DFT-PBE gives Zn substituting for Ga (site 1 of 3) in Ga3AlO6 [R3] (1 in 12) an energy of substitution of 2.89 eV. DFT-r2SCAN gives substitutional S on the O site (site 1 of 9) in rhombohedral alite (Ca3SiO5) (1 of 15 replaced) (remark: doubtful: it includes the strain energy of another functional's geometry) an energy of substitution of 3.38 eV. PET-OMat-S+D3(BJ) (machine-learned potential) predicts that substitutional S in gray selenium (Se) (1 of 27 replaced) has an energy of substitution of 0.00 eV. DFT-r2SCAN gives substitutional Pt in hcp Os (1 of 36 replaced) an energy of substitution of 0.38 eV. PET-OMat-S (machine-learned potential) predicts that substitutional As on the Se site (site 3 of 4) in a sheet of Ta3CrSe8 (1 of 24 replaced) has an energy of substitution of 1.08 eV. PBE+D3(BJ) gives substitutional As on the Se site (site 3 of 4) in TiSnSe4 [P3m1] (1 of 16 replaced) (remark: doubtful) an energy of substitution of 1.43 eV. DFT-PBEsol predicts that substitutional P in Ge [P-3m1] (1-in-36 doping, with -2% equibiaxial strain parallel to (0001)) (remark: doubtful: it includes the strain energy of another functional's geometry) has an energy of substitution of 0.34 eV. rSCAN gives substitutional P on the Se site in MnSe [R-3m] (1 of 14 replaced) (remark: doubtful: it includes the strain energy of another functional's geometry) an energy of substitution of 2.06 eV.